Calculated properties

We ran r2SCAN+rVV10 on a neutral vacant Sb site (Va_Sb) in YSb3Se6 in P21/m, #11 and found that its ΔM_tot per vacancy is 0.00 μB. When a neutral vacant Cu site (Va_Cu) in stannite Cu2HgGeTe4 is calculated with r2SCAN+rVV10, the ΔM_tot per vacancy is 0.00 μB. We ran r2SCAN meta-GGA on a neutral vacant N site (Va_N) in MgTi4N5 in Immm, #71 and found that its ΔM_tot per vacancy is 0.00 μB. We ran r2SCAN meta-GGA on a neutral vacant Bi site (Va_Bi) in SrBiSbO6 in P312, #149 and found that its ΔM_tot per vacancy is 1 μB. We ran r2SCAN+rVV10 on a neutral vacant Se site (Va_Se) in CuGaSnSe4 in I-4, #82 and found that its ΔM_tot per vacancy is 0.00 μB. When a neutral vacant Te site (Va_Te) in Ac4Pt3Te in P63/mmc, #194 is calculated with r2SCAN+rVV10, the ΔM_tot per vacancy is 0.00 μB. When a neutral O vacancy in Ag4Bi2O5 in Pnna is calculated with r2SCAN meta-GGA, the ΔM_tot per vacancy is 0.00 μB. When a neutral Pt vacancy in Ni7Pt5 in P2 is calculated with r2SCAN meta-GGA, the ΔM_tot per vacancy is -0.23 μB. We ran r2SCAN meta-GGA on a neutral vacant Pd site (Va_Pd) in NaPd3Sn2 in P6mm, #183 and found that its ΔM_tot per vacancy is 0.00 μB. When a neutral vacant Te site (Va_Te) in In2TeSe4 in I4/m, #87 is calculated with r2SCAN+rVV10, the ΔM_tot per vacancy is 1.93 μB. When a neutral vacant Ag site (Va_Ag) in chalcopyrite AgGaTe2 is calculated with r2SCAN meta-GGA, the ΔM_tot per vacancy is 0.00 μB. When a neutral O vacancy in Ag2MgGeO4 in Pc is calculated with r2SCAN meta-GGA, the ΔM_tot per vacancy is 0.00 μB.